Computed values

Mg4ZnO5 (space group Immm) was studied in SCAN (remark: doubtful), where its hole mass (harmonic mean over directions) equals 2.094 m_e.

Within hybrid DFT (HSE06), ScIn2N3 (space group #156) (+2% (0001) biaxial strain) is found to have a calculated band gap of 1.53 eV.

Within DFT (r2SCAN), Al5P3As2 (space group #8) (at a pressure of 2 GPa) (remark: without LO-TO splitting) is found to have a highest zone-center phonon of 449 cm⁻¹.

CGeSi4 (space group #156) was studied in PET-OMAD-S (machine-learned potential), where its volume equals 16.9 Å³ per atom.

CsRbIn2Cl6 (space group #8) was studied in DFT-PBEsol, where its bulk modulus equals 7 GPa.

Within hybrid DFT (HSE06), Sr2SnPbSi (space group #6) (remark: without LO-TO splitting) is found to have a highest zone-center phonon of 288 cm⁻¹.

Within DFT (LDA), B5P3AsSb (space group R3m) (remark: doubtful: the gap is so narrow that the bands may be inverted) is found to have an electron effective mass of 0.32 electron masses.

Within LDA (VWN), TiCo4Ga (space group F-43m) (on the lattice of LuCo4Ga) is found to have a density of states within about 0.2 eV of the Fermi level of 1.544 states/eV per atom, a spin polarisation near the Fermi level of -49.11 % and a largest spin moment on one atom of 1.119 μB.

NaLiGa2S4 (space group #82) was studied in DFT (LDA), where its calculated band gap equals 2.70 eV.

Ti3V3Mo2WCo3 (space group #44) was studied in DFT (r2SCAN), where its mean distance from W to its 8 nearest neighbours equals 2.605 Å.

MoNb2AlC2 (space group P3m1) was studied in hybrid DFT (HSE06), where its density of states within about 0.4 eV of the Fermi level equals 0.348 states/eV per atom.

Within DFT-PBEsol, Bi2O2Te (space group I4/mmm) (-0.8% biaxial strain in the (110) plane) is found to have a volume of 19.7 Å³ per atom.

Within DFT-PBEsol, Ti3IrCuIn3 (space group P-6) is found to have an elastic constant C33 of 191.8 GPa, an elastic constant C44 of 80.51 GPa, a Poisson's ratio (Hill average) of 0.272, a longitudinal speed of sound in a polycrystal of 4.874 km/s, a transverse speed of sound in a polycrystal of 2.729 km/s and an elastic Debye temperature of 350.5 K.

Heusler Fe2GaV (-0.75% (001) biaxial strain) was studied in hybrid DFT (HSE06), where its volume equals 11.1 Å³ per atom.

ZnAg (space group #164) was studied in hybrid DFT (HSE06), where its density of states within about 0.2 eV of the Fermi level equals 0.208 states/eV per atom and its mean Fermi velocity equals 10.13 10⁵ m/s.

BiTeF (space group P63mc) (+2% biaxial strain in the (0001) plane, other dimensions held) was studied in SOGGA, where its mean electronic relative permittivity equals 9.109 and its long-wavelength refractive index (mean over directions) equals 3.018.